rev-vdW-DF2//r2SCAN+rVV10 gives the ligand transfer F* + AlCl3 → Cl* + AlFCl2, which hands Cl to a top Zn atom (originally bonded to 4 F and 1 O) on fluorinated w-ZnO(10-10) (11.9 F/nm²) (in-plane supercell area: 1.34 nm2) (remark: r2SCAN+rVV10 missed its lab check on barriers; a higher saddle may lie on the way; a lower path may exist; other bonds change too; the surface is metastable, as it has a lower form) a ΔE‡ from an intermediate of 0.54 eV, a TS energy relative to separated reactants of -1.67 eV, an activation energy of the reverse reaction, measured from an intermediate of 1.42 eV and a max_(i<j) (E_j − E_i) along the reaction path, including desorption of 2.39 eV. HSE06 on r2SCAN geometries predicts that a Ga atom (with a share of the trapped electrons; neighbours O at 1.85, 1.86 and 1.88 Å; nearest metal In at 2.69 Å; 1.16 Å from the defect) at an O vacancy (charge 0; the missing O was bonded to 2 In and 1 Ga; nearest metals Ga at 1.2 Å, In at 1.8 Å, In at 2.6 Å, Ga at 3.3 Å and Zn at 3.6 Å) in a-InGaZnO4 at a low density of 5.53 g/cm³ (remark: such values missed their lab check; a learned potential made the glass) has a ⁷¹Ga QCC (C_Q) of 10.0 MHz and a quadrupolar asymmetry parameter η_Q of 0.66.